Computed values

With optB88-vdW//rev-vdW-DF2, we obtain for CoCl2_ad on the CoAl(110) facet terminated by both Al and Co and already bearing C2H5 at a surface density of 5.5 nm⁻² (simulation cell of 0.91 nm² in the surface plane) (remark: the same calculation in rev-vdW-DF2 missed its lab check on clean surfaces; the layer rearranges into a higher form than its reference, and a lower one may exist; it may split as it lands; the search may have missed a lower arrangement of the layer) a ΔE_ads relative to the clean surface (positive = weaker adsorption) of 1.04 eV.

With RPBE//rev-vdW-DF2, we obtain for the reaction cyclo[C(CH3)(SiCl)CHCHCHCH]* → cyclo[C(CH3)(Si)CHCHCHCH]* + Cl* on Si-terminated ZrSi2(021) (axes c < a < b) an activation energy from the adsorbed reactant of 0.12 eV.

Calculations on an ordered monolayer of the thiol C6H5F9S (R-SH → RS* + ½ H2, R = 1H,1H,2H,2H-perfluorohexyl) on bare Au(111) with rev-vdW-DF2 (remark: not checked against measurements; without the metal adatoms that real thiolates bind; without the herringbone reconstruction; a small difference, which magnifies errors) yield a ΔE_rxn per additional molecule for a coverage change from 2.29 to 2.75 nm⁻² (exothermic if negative) of -0.7 eV and a ΔE_rxn per additional molecule for a coverage change from 2.75 to 3.43 nm⁻² (exothermic if negative) of -1.1 eV.

With ωB97M-V/SMD//B3LYP-D4, we obtain for the wet-etch step in which water, with the help of H3PO4(aq), cleaves the B-O bond of B(OH)F-OSi(OH)3 (model cluster for borosilicate glass) (associative pathway, 3 additional explicit waters, etchant concentration 1 mol/L) (remark: this method missed its lab check) a Gibbs free energy change at 25 °C from the isolated reactants to the third transition state (transfer of hydrogen) of 35.8 kJ/mol and a Gibbs free energy of the third intermediate (adduct) relative to the separated reactants at 25 °C of 25.1 kJ/mol.

With HSE06, we obtain for Ta at an interstitial site (Ta_i) in alpha-bismuth triselenide (remark: a lower state may be missing; spin-orbit coupling matters here, and is left out; less sure for a partly filled d or f shell; this method missed its lab check) a (+4/+3) defect level above the top of the valence band of 0.77 eV and a (+4/+3) defect level below the bottom of the conduction band of 0.07 eV.

Calculations on the Zr-vacancy pair (ZrHf–VO) in o-hafnium dioxide (Pca21) (charge +1, spin 1/2, on the O site with 3 Hf at a mean 2.10 Å, about C1 symmetry, nucleus: Zr with 6 O at 2.11 to 2.21 Å, part of the defect and with the most spin) with r2SCAN on HSE06 geometries (remark: the electron may be partly the host's own) yield a ⁹¹Zr nuclear quadrupole coupling constant (NQCC) of -57.6 MHz and a net unpaired spin inside the atomic Voronoi polyhedron of 0.280 electrons.

Calculations on interstitial Mo in Ta2AlC (P63/mmc) with RPBE on r2SCAN geometries (remark: not checked against measurements) yield a heat of solution of Mo from bulk molybdenum of 2.67 eV.

Calculations on the Si-W pair (SiHf–WHf) in ordered Hf0.5Zr0.5O2 (Pc) (polar orthorhombic phase, Hf and Zr in alternate (001) planes, charge +1, spin 1/2, about C1 symmetry, nucleus: Hf with 7 O at 2.02 to 2.29 Å, 3.75 Å from the atom with the most spin) with r2SCAN on HSE06 geometries yield a net unpaired spin inside the atomic Voronoi polyhedron of 0.004 electrons.